Within PBEsol on HSE06 geometries, a phosphorus vacancy next to a magnesium-on-gallium substitution (V_P–Mg_Ga) in zinc-blende GaP (F-43m, #216) (charge -3, spin 1/2, about Cs symmetry, nucleus: P with 4 Ga at 2.35 to 2.45 Å, 2.45 Å from the atom with the most spin, mean of 2 alike) (remark: the isotropic part lacks core polarization; in a test radical the isotropic part was over 25% off the all-electron value) is found to have an isotropic ³¹P hyperfine coupling a of 33.1 MHz and an axial ³¹P hyperfine coupling b (A∥ = a + 2b) of 4.23 MHz.
A manganese-on-indium substitution (Mn_In) in zinc-blende InP (F-43m, #216) (charge -1, spin 5/2, about Td symmetry, nucleus: P with 4 In at 2.56 Å, 10.55 Å from the atom with the most spin, mean of 12 alike) was studied in DFT-HSE06 (remark: the isotropic part lacks core polarization), where its isotropic ³¹P hyperfine coupling a equals 0.61 MHz and its axial ³¹P hyperfine coupling b (A∥ = a + 2b) equals 0.06 MHz.